Calculated properties

formula, case, theory, remark, result
wurtzite Al0.67Sc0.33N alloyed with Y at 8.33% of the cation sites, "biaxially strained (+1%) (0001) film, single Al28Sc16Y4N48 SQS, coherent polarization reversal through the layered hexagonal phase", r2SCAN+rVV10, not checked against measurements, "switching barrier 166.5 meV per formula unit; energy of the reversed state relative to the start, with the dopants left in place 3.6 meV per formula unit"
wurtzite GaN with Yb on 25% of the cation sites, "stress-free, one quasi-random Ga36Yb12N48 cell, uniform polarization reversal through the layered hexagonal structure", LDA, not checked against measurements, "switching barrier 285.2 meV per formula unit; energy of the reversed state relative to the start, with the dopants left in place 7.1 meV per formula unit; spontaneous polarization (half the charge switched along c) 118.1 μC/cm²"
wurtzite Al0.75Sc0.25N with Y on 8.33% of the cation sites, "(0001) film at 0% biaxial strain, one quasi-random Al32Sc12Y4N48 cell, lowest unconstrained path found for polarization reversal in 48 formula units", r2SCAN+rVV10, not checked against measurements, switching barrier 65.4 meV per formula unit
wurtzite Al0.75Sc0.25N alloyed with Y at 16.7% of the cation sites, "stress-free, single Al28Sc12Y8N48 special quasirandom structure, lowest-barrier path found without constraints for polarization reversal in 48 formula units", r2SCAN, not checked against measurements, switching barrier 45.0 meV per formula unit